Computed values

| compound | case | method | final-state length of the newly formed Si–H bond [Å] |
|---|---|---|---|
| Si(111), with one H on each top Si atom | etch step (*Si)GeBr3 + H2O(g) → *SiH + GeBr3(OH)(g) (H2O breaking the last Ge-Si back bond), 1.15 nm² cell | r2SCAN+rVV10 | 1.50 |